formula & case & functional & shortest ruthenium-ruthenium bond from adsorbate to surface [angstrom] & shortest O-Ru distance (adsorbate O, surface Ru) [angstrom] & longest ruthenium-oxygen bond length in the adsorbate [angstrom] \\
\hline
RuO2 on I/Ru(0001) at an I precoverage of 5.9 atoms/nm² & surface cell area 1.02 nm² & rev-vdW-DF2 & 2.48 & 1.91 & 1.90 \\